First-principles data

the aqueous cleavage of the B-N bond of B(NH2)(OH)-NHB(NH2)2 (a cluster model of boron nitride) by HF2⁻, 3 further explicit waters, etchant at 1 mol/L, associative path / ωB97M-V/SMD//B3LYP-D4 (remark: this method missed its lab check) / ΔE(IM3, adduct) relative to separated reactants -55.4 kJ/mol / ΔE_elec of TS4 (B–N cleavage) vs. separated reactants -28.1 kJ/mol / electronic energy of the product complex relative to the isolated reactants -113.4 kJ/mol
non-crystalline HfO2 with 6.7 surface OH groups per square nanometer, reaction SiMe2(NMe2)2 → SiMe2(NMe2)* + NMe2* (SiMe2(NMe2)2 = bis(dimethylamino)dimethylsilane), lateral cell area: 1.19 nm² / ωB97M-V//r2SCAN+rVV10 (remark: r2SCAN+rVV10 missed its lab check on barriers; one patch of a glass that a learned potential made) / activation barrier relative to the adsorbed state 1.51 eV / energy of the transition state with respect to the separated reactants 0.12 eV
monolayer PtSe2 on monolayer HfS2 (parallel, AbC BcA stacking), stacking sequence read from the bottom up, capital letters denote anions, lattice-matched by strain / HSE06 on r2SCAN+rVV10 geometries (remark: not checked against measurements) / theoretical bandgap energy 1.12 eV
glassy phosphosilicate network of composition Si32P4O74 with 0.125 P atoms per Si, one triplet O2 molecule / transition-state theory on PBE0-D3(BJ) on r2SCAN+rVV10 geometries (remark: not checked against measurements; the glass is a bond-switching model; the search can miss sites where the gas takes an electron or reacts; uncertain by an order of magnitude or more; a real film may be far more permeable) / log10 permeability in mol/(m s Pa) at 25 °C (dilute-gas limit, median of 5 cells) -29.4 / log10 permeability in mol/(m s Pa) at 200 °C (dilute-gas limit, median of 5 cells) -24.2 / log10 permeability in mol/(m s Pa) at 400 °C (dilute-gas limit, median of 5 cells) -21.6 / log10 permeability in mol/(m s Pa) at 900 °C (dilute-gas limit, median of 5 cells) -18.7
non-crystalline Ga-Zn oxide of metal composition Ga:Zn = 2:1, Ga atom (bonded to 4 O at 1.83 to 1.91 Å), quenched sample no. 1, free of defects / r2SCAN with semicore states (remark: such values missed their lab check; a learned potential made the glass) / ⁷¹Ga quadrupolar coupling constant C_Q -10.6 MHz
electron-induced dipolar dissociation of gaseous NiHCl into Cl⁻ and NiH⁺ / B2GP-PLYP-D3(BJ)//ωB97X-D3(BJ) (remark: not checked against measurements) / thermochemical reaction threshold ΔE(0 K) 8.40 eV
amorphous Ga-Zn oxide (Ga:Zn = 1:1), Zn atom (bonded to 4 O; 3.11 Å from the defect) at interstitial H (charge -1; as H on metal; nearest metals Zn at 1.7 Å, Zn at 1.8 Å, Ga at 2.5 Å, Zn at 3.1 Å and Ga at 3.3 Å) / HSE06 on r2SCAN geometries (remark: such values missed their lab check; a learned potential made the glass; usually not the lowest form at this charge) / zinc-67 quadrupolar coupling C_Q 13.2 MHz
reaction HCOOH* → HCO* + OH* on Ru(0001) precovered with 1.3 (EtCp) per nm², simulation cell of 1.59 nm² in the surface plane / r2SCAN+rVV10//rev-vdW-DF2 (remark: the same calculation in rev-vdW-DF2 missed its lab check on clean surfaces' barriers; an adsorbed state may be short-lived) / E_TS − E(separately adsorbed products) 0.94 eV